Calculated properties

crystal	symmetry	case	functional	remark	ionization energy [eV]	observed
O₂Si (110) surface	I4̄, tetragonal	film thickness 12.5 Å	GGA-PBE	-	8.11	O2Si (amorphous): ionisation energy 9.4 eV
Ge3N4	-	(0001) film, about 8 Å thick, with Sb for the outermost N	DFT-LDA	-	5.36	-
PdPtS₂Se₂	P1̄, triclinic	two-dimensional crystal, 1-layer	HSE06@PBE	-	6.01	-
FK (110) surface	Fm3̄m, cubic	film thickness 9.4 Å	r2SCAN+D3(BJ)-ATM	-	5.94	FK (Fm-3m): ionisation energy 10.44 eV (photoelectric threshold)
ZnS	-	(110) film, about 10 Å thick	GGA-PBEsol	-	6.01	-
tetragonal O₂Zr (100) surface	-	film thickness 7.2 Å	GGA-PBE	-	5.85	-
GeO₄Si (110) surface	I4₁md, tetragonal	film thickness 6.5 Å	DFT-LDA	-	8.78	-
alpha-MoO₃	Pnma, orthorhombic	two-dimensional crystal, 2 ML	HSE06@PBE	-	9.56	MoO3 (Pnma): ionisation energy 9.5 eV
SeTeW	-	two-dimensional crystal, +1.2% in-plane biaxial strain	HSE06@PBE	doubtful	5.45	-
Ge₂Si₃Sn (112̄0) surface	P3m1, trigonal	8.1 Å layer with hydrogen surface passivation	GGA-PBEsol	-	4.55	-
WPCl	-	sheet	HSE06 hybrid DFT	doubtful	6.85	-
chalcopyrite AgGaSe₂ (110) surface	-	film thickness 6.4 Å	AM05	-	5.72	-
Al₂InN₃ (112̄0) surface	P3m1, trigonal	film thickness 9.8 Å	BLYP	-	5.04	-
4H-SnS2	P63mc	sheet, 2 layers	r2SCAN+rVV10	-	7.03	SnS2 (P-3m1): ionisation energy 6.54 eV
Al₂GaIn₃Se₆	-	two-dimensional crystal	revPBE+D3(BJ)	doubtful	5.97	-
antifluorite Li₂S (110) surface	-	film thickness 6.0 Å	r2SCAN meta-GGA	-	5.57	-